Calculated properties

Q: What does PET-OMat-S (machine-learned potential) give for tetragonal silver zinc telluride (AgZnTe₂) (space group I4̄2d)?
A: The compression modulus is 40 GPa.